Compound & System & Theory & Remark & Result \\
\hline
reaction Al(CH3)3* → Al(CH3)2* + CH3* on Al/Ni-terminated NiAl(110) precovered with 3.0 Me-amd per nm² & 1.64 nm² cell, Me-amd: N,N'-dimethylacetamidinate & harmonic transition-state theory on RPBE//rev-vdW-DF2 & the saddle has no imaginary mode on a rigid slab & log₁₀(k_−1/s⁻¹), reverse step, per site with θ = 1 for each reacting adsorbate, T = 300 °C 2.4; log10 of the reactive uptake coefficient at 300 °C, excluding site blocking by the layer -39.4 \\
surface dissociation step SiH2N(CH3)2* + * → SiHN(CH3)2* + H* on Co/Si-terminated CoSi2(110) & - & harmonic transition-state theory on r2SCAN+rVV10//rev-vdW-DF2 & the same calculation in rev-vdW-DF2 missed its lab check on barriers & log₁₀(k_−1/s⁻¹), reverse step, per site with θ = 1 for each reacting adsorbate, T = 300 °C 10.9 \\
the reaction CHC(O)CC(O)O* + O* → CC(O)CC(O)O* + OH* on Ir(100) & - & harmonic transition-state theory on RPBE//rev-vdW-DF2 & - & log₁₀(k_−1/s⁻¹), reverse step, per site with θ = 1 for each reacting adsorbate, T = 300 °C 8.7 \\
the reaction MoCp(CO)2(NO)* → Mo(cyclo[CCHCHCHCH])(CO)2(NO)* + H* on Mo(321) & - & harmonic transition-state theory on optB88-vdW//rev-vdW-DF2 & the same calculation in rev-vdW-DF2 missed its lab check on barriers; an adsorbate's ring lies on the surface, and has nearly left its metal; it probably has a faster way to split & log₁₀(k_−1/s⁻¹), reverse step, per site with θ = 1 for each reacting adsorbate, T = 300 °C -2.2 \\